First-principles data

PET-OMAD-S (machine-learned potential) gives cubic V4FeW3 intermetallic [Im-3m] a lowest optical-branch frequency at the BZ center (negative for an imaginary mode) of 137.7 cm^-1. DFT-LDA gives LiLuNiSn [F-43m] (+2% biaxial strain in the (001) plane, other dimensions held) a lowest optical-branch frequency at the BZ center (negative for an imaginary mode) of 140.2 cm^-1. GGA-PBEsol predicts that La2Zn3InAl4 [Amm2] has a lowest optical-branch frequency at the BZ center (negative for an imaginary mode) of 72.91 cm^-1. HSE predicts that TaO [R-3m] (at 4 GPa) has a lowest optical-branch frequency at the BZ center (negative for an imaginary mode) of 212.7 cm^-1. DFT-LDA predicts that HfSe [I41md] has a lowest optical-branch frequency at the BZ center (negative for an imaginary mode) of 112.2 cm^-1. GGA-PBEsol predicts that YPt2Al3 [P6/mmm] has a lowest optical-branch frequency at the BZ center (negative for an imaginary mode) of 100.4 cm^-1, a phonon contribution to the basal-plane electrical resistivity at 300 K of 34.23 μΩ·cm, a phonon-limited resistivity along the c axis at 300 K of 15.16 μΩ·cm, an electron-phonon coupling constant λ of 0.737 and an electronic mean free path ℓ at 300 K of 7.680 nm. MACE-MPA-0 (machine-learned potential) gives tetragonal lead bismuth niobium oxide (Pb2BiNbO6) [P4/mmm] a lowest optical-branch frequency at the BZ center (negative for an imaginary mode) of -265.3 cm^-1. MACE-MPA-0 (machine-learned potential) predicts that C54 RuAl2 (+0.5% biaxial strain in the (100) plane) has a lowest optical-branch frequency at the BZ center (negative for an imaginary mode) of 125.6 cm^-1. rVV10 predicts that monoclinic N [C2/c] (at 2 GPa) has a lowest optical-branch frequency at the BZ center (negative for an imaginary mode) of 84.78 cm^-1. GGA-PBEsol gives tetragonal YScCu2O2Te2 [P4mm] a lowest optical-branch frequency at the BZ center (negative for an imaginary mode) of 54.64 cm^-1. GGA-PBEsol gives orthorhombic Al3PAsSb [C222] (-3% uniaxial strain along [010]) a lowest optical-branch frequency at the BZ center (negative for an imaginary mode) of 69.39 cm^-1, a lattice thermal conductivity (κ_xx + κ_yy + κ_zz)/3 at 300 K of 20.63 W/(m·K) and a directionally averaged lattice thermal conductivity at 300 K without isotope scattering of 20.86 W/(m·K). PET-MAD-S 1.6 (machine-learned potential) gives YAgS2 [P-421m] a lowest optical-branch frequency at the BZ center (negative for an imaginary mode) of 36.24 cm^-1, a lattice thermal conductivity (κ_xx + κ_yy + κ_zz)/3 at 300 K of 2.176 W/(m·K), a lattice thermal conductivity perpendicular to the c axis at 300 K of 2.084 W/(m·K), a c-axis κ_lat at 300 K of 2.359 W/(m·K) and a directionally averaged lattice thermal conductivity at 300 K without isotope scattering of 2.182 W/(m·K).